At the r²SCAN-D4/SMD//B3LYP-D4 level, aqueous-phase Si–N bond scission by HF + H3O⁺ in the SiCN model cluster Si(NH2)3-N(CH3)SiH3 (3 further explicit waters, etchant at 1 mol/L, its parts already together, associative path) (remark: this method missed its lab check; no saddle was found, so a constrained structure stands in for it) shows a Gibbs energy of the first transition state relative to the separated reactants (Si-O forms, 25 °C) of -30.9 kJ/mol. At the HSE06 level, a Cu_Si center in zinc-blende carborundum (net spin 2 μB at charge +1 and 3 μB at charge 0) (remark: the spin is unsure) shows a transition level above valence band (+1/0) of 0.17 eV and a transition level below conduction band (+1/0) of 2.06 eV.